DFT results

La3Pd4 in R-3, (14-50) surface by RPBE (remark: on (14−50), next to La, at a higher saddle than the lowest, with the bond at 1.48 Å) → transition-state energy E_TS for dissociative adsorption of O2 with the RPBE functional -3.85 eV
Pt-Zn compound Pt3Zn2 in P-3m1, (10-11) surface by RPBE (remark: on (10−11), next to Pt and Zn, at a higher saddle than the lowest, with the bond at 1.40 Å) → transition-state energy E_TS for dissociative adsorption of O2 with the RPBE functional 0.00 eV